Computed values

harmonic transition-state theory on RPBE//rev-vdW-DF2 gives the reaction Al(CH3)3I* → Al(CH3)3* + I* on Cu(111) (remark: only an estimate, as no saddle converged) a common logarithm of the rate constant of the back reaction in s⁻¹ per site, at 300 °C and unit coverages of 12.5.

DFT-PBEsol predicts that the Σ51 [1$\bar{1}$0](117) symmetrical tilt grain boundary in face-centered cubic gold (remark: not checked against measurements) has a W$_{sep}$ of 1.96 J m-2.

ωB97X-D3(BJ) predicts that gaseous SiH2Me2⁺ (doublet, cation of: dimethylsilane) has a net Hirshfeld charge on the Si atom of 0.56 e, a Hirshfeld charge per terminal H on the central Si atom of -0.01 e, a least positive Hirshfeld (stockholder) charge on one coordinated methyl group of 0.09 e, a q$_{max}$ (Hirshfeld, single CH3 ligand) of 0.37 e, a Hirshfeld atomic spin population of silicon of 0.23 and an unpaired spin population on each terminal H of the central Si from Hirshfeld analysis of 0.02.

PBEsol ΔSCF on r2SCAN+rVV10 geometries predicts that a Nb atom (bonded to 5 O, and to O of the surface) of intact adsorbed Nb(OEt)5 on α-cristobalite SiO$_2$(101) with 4.9 Q³ silanols/nm² (coverage = 0.61/nm2) (remark: its lab check passed, but had no case like this; its calibration, in a metal, may not carry over; less sure for a transition metal in a compound) has a Nb 3d5/2 core ionization energy (relative to the vacuum level of the surface with no adsorbate, calibrated using one experimental peak) of 211.60 eV.

r2SCAN+rVV10 predicts that the reaction Zr-O + H2 → Zr-H + H-O of one molecule with one Zr-O bond in amorphous-phase ZrO$_2$ (final state of the reaction at one typical site: 2.12 Å bond, attacked Zr with 7 O neighbors, leaving O with 3 Zr neighbors, angles to the bond 107° and 108°) (remark: a learned potential made the glass; other bonds change too; the attacked bond doesn't fully break) has a Bader effective charge of the Zr being attacked of 2.61 e, a Bader charge on the leaving O atom of -1.32 e, an AIM charge on the attacking hydrogen atom from the reactant molecule of -0.49 e and a Bader charge on the transferred H atom of 0.59 e.

r2SCAN ΔSCF on r2SCAN+rVV10 geometries predicts that a surface Al atom (bonded to 4 O and F, and to O of the adsorbate; 1.7 Å below the adsorbate-free surface's top heavy atom) beside intact adsorbed HCOOH on amorphous Al$_2$O$_3$ surface at a coverage of 7.2 F atoms per nm² (coverage = 0.90/nm2) (remark: its lab check passed, but had no case like this; one small patch, and a learned potential made the glass; the surface is metastable, as it has a lower form; its calibration, in a metal, may not carry over) has an Al 2p3/2 core ionization energy (relative to the vacuum level of the surface with no adsorbate, calibrated using one experimental peak) of 81.95 eV.

r2SCAN+rVV10 gives I-adsorbed Al(110) (θ = 1.1 I/nm², initially adsorbate-free surface) (A = 0.90 nm² per surface cell) a mean net atomic charge (Bader) before modification, surface Al that gains 1 added I neighbours of -0.07 e, a mean net atomic charge (Bader) after modification, surface Al with 1 added I neighbors of 0.25 e, a starting mean length of the surviving Al–Al back bonds at surface Al to which 1 added I will be bonded of 2.790 Å and an avg. Al-Al back bond length, modified surface, intact bonds, surface Al with 1 added I of 2.803 Å.

rev-vdW-DF2 gives the step in which adsorbed CH$_3$C(CH)C(CH$_3$)CHO and adsorbed O react to give adsorbed CH$_3$C(C)C(CH$_3$)CHO and adsorbed OH on Ru(10$\bar{1}$5) a transition-state C–H bond length for the bond being broken of 1.35 Å, a r(H···O) of the newly forming bond in the transition structure of 1.28 Å, a magnitude of the imaginary vibrational wavenumber at the saddle point, slab kept rigid of 1433 cm⁻¹, a Bader charge on the adsorbate in the transition state (net) of -1.62 e and a ZPE correction to E$_a$,fwd of -0.14 eV.

PBE0-D3(BJ) predicts that the gas-phase reaction Co(MeCp)(chd) + H2 → CoH(chd) + MeCpH (chd: 1,3-cyclohexadiene) (remark: not checked against measurements) has a heat of reaction at 298 K (ΔH, negative if exothermic) of 182.8 kJ/mol and a reaction entropy at 298 K and 1 bar of 96 J/(mol K).

r2SCAN ΔSCF on r2SCAN+rVV10 geometries predicts that an N atom (bonded to 2 H and N, and to Mo of the surface; one of 2 alike) of intact adsorbed N2H4 on O(2×1)/Mo(110) with threefold-hollow adsorption at θ_O = 0.5 (coverage = 0.89/nm2) (remark: not checked against measurements) has a ΔBE(N 1s) vs. N bonded to 2 H and N in N$_2$H$_4$(g) after adding Φ of the adsorbate-free surface of 0.36 eV, an initial-state N 1s CLS vs N bonded to 2 H and N in N$_2$H$_4$(g), with the adsorbate-free surface work function Φ added of 3.70 eV and a final-state contribution to the N 1s core-level shift relative to N bonded to 2 H and N in gas-phase N$_2$H$_4$ after adding the work function of the adsorbate-free surface of -3.34 eV.

r2SCAN-D4/SMD//B3LYP-D4 gives the aqueous cleavage of the Si-H bond of Si(SiH3)(NH2)(OH)-H (a cluster model of silicon with nitrogen) by HF (3 further explicit waters, etchant at 1 mol/L, associative path) (remark: this method missed its lab check; the change with temperature is unreliable; probably overstates the barrier, as another protonated group would leave first) a log10(k$_{Eyring}$/s⁻¹) per bond at 80 °C with 1 mol/L etchant of -0.1.

HSE06 ΔSCF on r2SCAN+rVV10 geometries gives a C atom (bonded to 3 H and C) of intact adsorbed BuNH2 on Si(100)-(2×1), with one Cl on each dimer atom (coverage 0.85 per nm²) a C 1s core ionization energy (relative to the vacuum level of the surface with no adsorbate, calibrated using one experimental peak) of 290.46 eV.

HSE06 on r2SCAN geometries gives an O atom (bonded to 1 In, 1 Ga and 2 Zn at 1.89 to 2.26 Å) in amorphous InGaZnO4 of low density (4.75 g/cm³) (defect-free, quenched sample 2) (remark: such values missed their lab check; a learned potential made the glass) a ¹⁷O C_Q of -3.27 MHz.

DFT-HSE06 gives a Si-site vacancy near SiO$_2$ on Si(001), model #3 (in Si, d = 8.8 Å from interface 2, site CN = 4 (Si), E$_F$ − E$_V$(Si) = 0, referenced to Si) (remark: one site in one model; a nearby site is lower; a lower state of another sort isn't counted; the defect moves or rebonds away from this site; the carrier is trapped on other atoms nearby; not checked against measurements) a defect formation energy in charge state -2 of 5.72 eV.

optB88-vdW//r2SCAN+rVV10 gives the reaction Ru(tmm)(CO)3 → Ru(tmm)(CO)2* + CO* (Ru(tmm)(CO)3 = tricarbonyl(trimethylenemethane)ruthenium) at a full inhibitor layer of butanal (bound by butanal → C4H7O* + ½ H2; 5.6 per nm²), less one molecule per cell, on bare TiN(100) surface (slab cell with a surface area of 1.78 nm²) (remark: not checked against measurements) a transition-state level, with the zero of energy at the separated reactants of 1.82 eV, an activation barrier from the adsorbed state of 2.47 eV, a transition-state destabilization by the inhibitor (positive if raised), inhibited minus uninhibited surface at their respective best sites of 2.40 eV and a reaction energy from the separated reactants to the adsorbed products of 0.44 eV.

DFT-r2SCAN predicts that the vacancy–H complex (V$_\text{Zr}$–H$_\text{i}$) in monoclinic ordered Hf$_{0.5}$Zr$_{0.5}$O$_2$ [Pc] (ferroelectric orthorhombic phase with alternating (001) planes of Hf and Zr, q = -1) (remark: such values missed their lab check) has an O 1s binding energy shift relative to defect-free bulk in the initial-state approximation (single atom 1.6 Å from the defect centre) of 0.58 eV, an O 1s binding energy shift relative to defect-free bulk in the initial-state approximation (single atom 1.9 Å from the defect centre) of 1.18 eV, an O 1s binding energy shift relative to defect-free bulk in the initial-state approximation (single atom 2.0 Å from the defect centre) of -0.85 eV, an O 1s binding energy shift relative to defect-free bulk in the initial-state approximation (single atom 2.3 Å from the defect centre) of -0.71 eV, an O 1s binding energy shift relative to defect-free bulk in the initial-state approximation (single atom 2.4 Å from the defect centre) of 1.90 eV and an O 1s binding energy shift relative to defect-free bulk in the initial-state approximation (single atom 2.8 Å from the defect centre) of 0.01 eV.

CCSD(T)//ωB97X-D3(BJ) predicts that the gas-phase oxidative addition Ir(EtCp) + NH3 → IrH(EtCp)(NH2) (remark: the same calculation in ωB97M-V missed its lab check on activation energies; strong spin-orbit coupling is left out; its basis overbinds saddles with such heavy atoms, so the barrier is probably too low) has an enthalpy barrier at 298 K with respect to the free reactants on the singlet potential energy surface of -100.7 kJ/mol.

harmonic transition-state theory on optB88-vdW//rev-vdW-DF2 predicts that the decomposition step of surface-bound cyclic CH(CH$_2$CH$_3$)CH$_2$CH$_2$CH$_2$CH$_2$ to cyclic C(CH$_2$CH$_3$)CH$_2$CH$_2$CH$_2$CH$_2$ plus adsorbed H on Rh(111) (remark: the same calculation in rev-vdW-DF2 missed its lab check on barriers) has a log10 of the rate constant of the forward reaction in s⁻¹ at 200 °C of 3.5, a log10 of the rate constant of the forward reaction in s⁻¹ at 300 °C of 5.1, a log10 of the rate constant of the forward reaction in s⁻¹ at 400 °C of 6.2, a common logarithm of the rate constant of the back reaction in s⁻¹ per site, at 300 °C and unit coverages of 7.1 and a log10 of the probability of reaction per surface impingement from the gas at 300 °C of -2.9.

scalar-relativistic MP2 gives a single gas-phase pair of neutral In and W atoms (unrestricted formalism, lowest electronic state obtained) (remark: unlike r2SCAN's) a net unpaired electron count at an internuclear distance of 2 Å of 1.

PBEsol on r2SCAN+rVV10 geometries gives anatase-type TiO$_2$ containing 1 oxygen vacancy and 1 Ti-site Zn for every 8 formula units (lowest-energy configuration found, zero stress, space group Cm, ideal anatase axes with a ≤ b) (remark: not checked against measurements) a mean Z*$_{aa}$(O) of -3.14 e, an average Z*$_{bb}$(O) of -2.64 e and a mean Born effective charge Z*$_{cc}$ of O of -2.76 e.

DFT-HSE06 predicts that Zn-doped polar orthorhombic Hf$_{0.5}$Zr$_{0.5}$O$_2$ (Pca2₁) with Zn on 9.38% of cation sites and charge-compensating vacancies on 4.69% of O sites (at zero stress, single quasirandom Zr$_{15}$Hf$_{14}$Zn$_3$O$_{61}$ supercell without domain walls, tensor axes: 1 long axis, 3 along P (P = 0 in fluorite)) (remark: not checked against measurements; linear only in small strains) has an e33 of -0.72 C/m2, an e31 of -0.41 C/m2, an e32 of -1.06 C/m2, an e15 of 0.12 C/m2 and an e24 of 0.64 C/m2.

DFT-r2SCAN gives a Zn atom (bonded to 3 O; to 4 O without the defect; 2.89 Å from the defect) at an O vacancy holding one H (charge -1; as H on metal; the missing O was bonded to 1 In and 3 Zn; nearest metals Zn at 1.5 Å, Zn at 1.7 Å, Zn at 1.8 Å, Zn at 2.6 Å and Zn at 2.9 Å) in amorphous ternary oxide containing indium and zinc in a mole ratio of 1 to 3 (remark: not checked against measurements; a learned potential made the glass; metals trap two of the electrons, and in HSE06 such forms are almost never as stable as charge +1; without the cell's charged background, about 0.2 eV higher per unit of positive charge; with the core hole its sign may differ) a Zn 1s BE shift (initial state only) vs. mean Zn BE of the defect-free film of 0.60 eV and an initial-state chemical shift of the Zn 1s XPS binding energy from the same atom's defect-free value of 0.35 eV.

r2SCAN+rVV10//rev-vdW-DF2 predicts that CHC adlayer on the Co(0001) surface (lateral cell area: 0.85 nm²) (remark: not checked against measurements; its magnetic state may differ from rev-vdW-DF2's) has an integral formation energy per adsorbate at 2.4 nm⁻², CH$_4$(g)/H$_2$(g) references of 2.78 eV, an integral formation energy per adsorbate at 3.5 nm⁻², CH$_4$(g)/H$_2$(g) references of 2.80 eV, an integral formation energy per adsorbate at 4.7 nm⁻², CH$_4$(g)/H$_2$(g) references of 2.88 eV, an integral formation energy per adsorbate at 5.9 nm⁻², CH$_4$(g)/H$_2$(g) references of 3.20 eV, an integral formation energy per adsorbate at 7.1 nm⁻², CH$_4$(g)/H$_2$(g) references of 3.38 eV and an integral formation energy per adsorbate at 8.2 nm⁻², CH$_4$(g)/H$_2$(g) references of 3.56 eV.

PBEsol ΔSCF on HSE06 geometries gives a Si atom (bonded to 1 Ge at 2.38 Å and 2 Si at 2.39 to 2.44 Å; 2.1 Å from the defect's centre; 3.7 Å into the Si0.75Ge0.25 from the interface) at a Si vacancy (charge 0; 4.8 Å into the Si0.75Ge0.25 from the interface) in a stack of SiO$_2$ on Si$_{0.75}$Ge$_{0.25}$(001) biaxially strained to the Si lattice constant (remark: atoms' shifts narrowly missed their lab check; one small model of the interface; the alloy is an ordered stand-in; the frozen core made Si's shifts 12% too large in test molecules) a Si 2p binding energy shift with respect to the same atom without the defect of 0.06 eV, an initial-state Si 2p binding energy shift relative to the same atom in the defect-free structure of 0.49 eV and a final-state relaxation contribution to the Si 2p BE shift vs. the same atom with no defect of -0.43 eV.